DFT results

Formula & Space group & Theory & Formation energy [eV per atom] \\
\hline
TiNb3SSe7 & P3m1 & r2SCAN+D3(BJ) & -1.08 \\
Mg2AgAlTe4 & I-42m & vdW-DF-cx & -0.53 \\